Q: What does r2SCAN+rVV10 give for a (110)-oriented surface of galena (PbS)?
A: The surface energy γ is 0.47 J m-2.

Q: What does r2SCAN meta-GGA give for La12Co6Cu (space group Im-3, cubic) (remark: the magnetic order is undecided)?
A: The magnetic moment per atom is 0.04 μB/atom.

Task: estimate the r2SCAN meta-GGA result for Ni2B(321) surface (space group I4/mcm, tetragonal) (NM calculation).
Answer: surface energy γ 2.55 J m-2

Task: estimate the HSE06 hybrid DFT result for cyclodecasulfur (S) (space group C2/c, monoclinic).
Answer: computed VBM–CBM gap 2.96 eV
In the lab, S (orthorhombic, Fddd) shows a band gap of 2.6 eV.

Q: What does r2SCAN+U+rVV10 give for NaCuZn2F7 (space group C2/c, monoclinic) (remark: the magnetic order is undecided)?
A: The highest magnetic moment on any atom is 0.78 μ_B, the saturation magnetisation μ_0M_s is 0.00 T and the lowest energy among non-FM spin configurations, referenced to FM is -0.2 meV per magnetic atom.

Task: estimate the r2SCAN meta-GGA result for Zr2Ru5Si3 (space group R-3m, rhombohedral).
Answer: formation energy per atom -0.75 eV/atom

Task: estimate the HSE06 hybrid DFT result for Sr-gehlenite (Sr2Al2SiO7) (space group Cmm2, orthorhombic).
Answer: computed VBM–CBM gap 5.84 eV
As measured, Sr2Al2SiO7 (tetragonal, P-421m) has an optical gap of 5.72 eV (powder, host absorption edge, undoped, diffuse reflectance).

Task: estimate the PBEsol+DMFT at 600 K result for NaMnO2 (space group Pmmn).
Answer: proportion of states on the magnetic ions at the poorer edge of the DMFT band gap, defined as 0 if the gap is absent or set by a broad band 67 %

Q: What does GW (G0W0@HSE06) give for perovskite BaSnO3?
A: The computed VBM–CBM gap is 3.40 eV.
When it is measured, the band gap is 3.0 eV (perovskite, approximate).

Q: What does r2SCAN meta-GGA give for Rb2Ba6Sb5HO (space group I4/mcm, tetragonal)?
A: The magnetic moment per atom is 0.00 μB/atom.

Task: estimate the r2SCAN+rVV10 result for RbBaBr3 (space group R3c, rhombohedral).
Answer: V/N 43.5 A^3/atom

Q: What does HSE06 hybrid DFT give for Sr2Fe2O5 (space group Fmmm, orthorhombic)?
A: The highest magnetic moment on any atom is 3.92 μ_B, the saturation magnetisation μ_0M_s is 0.00 T and the lowest energy among non-FM spin configurations, referenced to FM is -170 meV per magnetic atom.
In experiments on Sr2Fe2O5 (Pnma), the ordered moment is 4.5 μB (for Fe, 77 K).